First-principles data

Within optB88-vdW, zinc-blende SnC [F-43m] is found to have a highest zone-centre vibration of the computed cell of 597.4 cm⁻¹.
A 2D form of Ga6TeSe2S3 was studied in MACE-MPA-0 (machine-learned potential), where its highest zone-centre vibration of the computed cell equals 292.9 cm⁻¹.
Within DFT-PBEsol, PbSi2Ge3 [No. 8] (remark: doubtful: differences from other cells or methods may come from unequal k-meshes, smearings or other settings) is found to have a highest zone-centre vibration of the computed cell of 390.1 cm⁻¹.
CuAu-ordered InGaSb2 [P-4m2] was studied in PET-MAD-S 1.6+D3(BJ) (machine-learned potential), where its highest zone-centre vibration of the computed cell equals 207.0 cm⁻¹ and its energy of mixing from InSb and GaSb in the F-43m structure equals 20.43 meV/atom.